Calculated properties

Crystal	Case	Theory	Remark	Harmonic normal-mode frequency [1/cm]
(001) face of silicon (2×1 structure, rest of the surface covered with H)	band of the Si-H stretch of SiH bonded to Ge and two Si (one mode per cell) at the reacting site after the step SiH4(g) → SiH3* + H* (at the two atoms of one dimer (bare Si and bare Ge)), 2.4 nm² cell	DFT (PBEsol)	the product may have lower forms	2094